DFT results

Q: What does r2SCAN+rVV10 give for disilicon tritelluride (Si₂Te₃) in #162?
A: The K/G is 2.19, the longitudinal speed of sound is 3.15 km s⁻¹, the transverse wave speed c_T is 1.68 km s⁻¹, the Debye velocity is 1.87 km s⁻¹, the Debye temp. is 183 K and the minimal lattice thermal conductivity (k_min) is 0.39 W/mK.

Q: What does r²SCAN give for Cu9SbAs2S12 in I-42m?
A: The K/G is 2.38, the longitudinal speed of sound is 5.22 km s⁻¹, the transverse wave speed c_T is 2.71 km s⁻¹, the Debye velocity is 3.03 km s⁻¹, the Debye temp. is 341 K and the minimal lattice thermal conductivity (k_min) is 0.84 W/mK.

Task: estimate the r²SCAN result for clinopyroxene CaMgGe₂O₆.
Answer: K/G 1.88, longitudinal speed of sound 6.40 km s⁻¹, transverse wave speed c_T 3.57 km s⁻¹, Debye velocity 3.97 km s⁻¹, Debye temp. 513 K and minimal lattice thermal conductivity (k_min) 1.4 W/mK

Task: estimate the r²SCAN result for Na₃AuO₂ in #136.
Answer: K/G 2.60, longitudinal speed of sound 3.81 km s⁻¹, transverse wave speed c_T 1.92 km s⁻¹, Debye velocity 2.15 km s⁻¹, Debye temp. 246 K and minimal lattice thermal conductivity (k_min) 0.63 W/mK